* clean NiSi(010) (Pnma setting, b the shortest axis), surface Ni atom (bonded to 4 Si, and to Cl of the adsorbate; 0.2 Å above the adsorbate-free surface's top heavy atom) beside intact adsorbed InCl3, surface coverage 0.89 nm⁻²: r2SCAN+rVV10 (remark: the thin slab distorts; the surface is metastable, as it has a lower form; partly dissociated, with a bond stretched by over 18%; at best metastable, as a reacted form is lower) shortest bond length Ni-Si 2.25 Å, longest bond length Ni-Si 2.37 Å, bond length Ni-Cl (to the adsorbate) 2.34 Å